{"compound": "BaSr2Sc2O6", "space_group": "I4/mmm", "method": "DFT (PBEsol)", "elastic constant C13 [GPa]": 68.08, "elastic constant C33 [GPa]": 181.6, "elastic constant C44 [GPa]": 48.21, "Poisson's ratio (Hill average)": 0.311, "longitudinal speed of sound in a polycrystal [km/s]": 5.917, "transverse speed of sound in a polycrystal [km/s]": 3.098}
{"compound": "orthorhombic GaAlNAs", "space_group": "P2221", "method": "HSE12s", "density of states within about 0.4 eV of the Fermi level [states/eV per atom]": 0.119}
{"compound": "orthorhombic CrPdAs", "space_group": "Pnma", "method": "DFT (PBEsol)", "density of states within about 0.4 eV of the Fermi level [states/eV per atom]": 0.361, "spin polarisation near the Fermi level [%]": 53.68, "largest spin moment on one atom [μB]": 3.017}
{"compound": "Zn3CdHg4Te8", "space_group": "Cm", "method": "HSE06 hybrid DFT", "computed band gap [eV]": 0.74}
{"compound": "Pb6Te3SeBr4", "space_group": "P1", "method": "revTPSS", "remark": "doubtful: it includes the strain energy of another functional's geometry", "formation energy [eV per atom]": -0.64}
{"compound": "monoclinic SnGe3S2Te2", "space_group": "Pm", "system": "N_S defect (5-fold site), 1 in 8", "method": "r2SCAN meta-GGA", "computed widest gap near the Fermi level [eV]": 0.537, "computed gap between filled and empty levels [eV]": 0.000}
{"compound": "Ca3IrSn3", "space_group": "P-1", "system": "neutral Ca vacancy (8-fold site), 28-atom cell, from the pure elements", "method": "r2SCAN meta-GGA", "formation energy [eV]": 2.93}
{"compound": "orthorhombic Y3NbO7", "space_group": "C2221", "method": "SCAN", "electron effective mass [electron masses]": 1.16}
{"compound": "tetragonal Ni8Ge", "space_group": "I4/mmm", "system": "Fe_Ni defect (next to 1 Ge and 11 Ni), 1 in 24", "method": "PET-OMat-S (machine-learned potential)", "substitution energy [eV]": -0.23}
{"compound": "CsGaH4", "space_group": "Pnma", "system": "neutral Ga vacancy, 48-atom cell", "method": "HSE06 hybrid DFT", "computed widest gap near the Fermi level [eV]": 5.024, "computed gap between filled and empty levels [eV]": 0.618, "net spin moment of the cell [μB]": 1, "largest spin moment on one atom [μB]": 0.012}
{"compound": "(001)-oriented monoclinic CsAu2F7 surface", "space_group": "C2/c", "system": "6.3 Å film", "method": "r2SCAN+D3(BJ)-ATM", "electron affinity [eV]": 5.60}
{"compound": "Zr5TaRu8Ga2", "space_group": "P2/m", "method": "r2SCAN meta-GGA", "formation energy [eV per atom]": -0.69}
{"compound": "trigonal Th2N2Se", "space_group": "P-3m1", "method": "HISS", "computed band gap [eV]": 2.82}
{"compound": "hexagonal SrAgP", "space_group": "P63/mmc", "method": "r2SCAN+D4+SOC", "remark": "doubtful: it includes the strain energy of another functional's geometry", "formation energy [eV per atom]": -0.88}
{"compound": "orthorhombic Bi2MoO6", "space_group": "Aea2", "method": "DFT (PBEsol)", "formation energy [eV per atom]": -1.66}
{"compound": "trigonal In2GaAl3As6", "space_group": "P31m", "system": "neutral Al_As defect (next to 1 Al, 1 Ga and 2 In), 36-atom cell", "method": "DFT-LDA", "remark": "doubtful", "net spin moment of the cell [μB]": 0.172, "largest spin moment on one atom [μB]": 0.012}
{"compound": "monoclinic ZrGe2N4", "space_group": "Cc", "method": "HSE06 hybrid DFT", "lattice constant a [Å]": 6.427, "lattice constant b [Å]": 9.951, "lattice constant c [Å]": 5.874, "β of the conventional cell [°]": 118.5}
{"compound": "tetragonal Pu2Pt2In", "space_group": "P4/mbm", "method": "TM", "remark": "not the ground state; doubtful: it includes the strain energy of another functional's geometry", "formation energy [eV per atom]": -0.80}
{"compound": "orthorhombic Ca2PtO4", "space_group": "Pbam", "method": "MACE-MPA-0+D3(BJ) (machine-learned potential)", "remark": "without LO-TO splitting", "highest zone-center phonon [cm⁻¹]": 538}
{"compound": "Heusler TiCo2Al", "space_group": "Fm-3m", "system": "Cu substituting for Ti, 12.5% Cu", "method": "r2SCAN meta-GGA", "lattice constant a [Å]": 5.790, "mean distance from the doped site to its 8 nearest neighbours [Å]": 2.477, "change in volume per atom [%]": -0.493}
{"compound": "tetragonal La4Ru4SnGeSi2", "space_group": "I4mm", "method": "HSE12", "volume [Å³ per atom]": 22.5}
{"compound": "hexagonal YPt3Ni2", "space_group": "P6/mmm", "system": "Fe_Ni defect, 1 in 12", "method": "r2SCAN meta-GGA", "density of states within about 0.4 eV of the Fermi level [states/eV per atom]": 0.790, "spin polarisation near the Fermi level [%]": -1.34, "net spin moment of the cell [μB]": 2.767, "largest spin moment on one atom [μB]": 3.332}
{"compound": "TaVCrC2", "space_group": "R3m", "system": "(11-20) surface, 4.5 Å film", "method": "HSE06 hybrid DFT", "computed band gap [eV]": 0.00}
{"compound": "Ti2SnS6", "space_group": "P-31m", "system": "Bi substituting for Ti, 1 in 6", "method": "PET-OMat-S (machine-learned potential)", "remark": "doubtful: it includes the strain energy of another functional's geometry", "substitution energy [eV]": 3.63}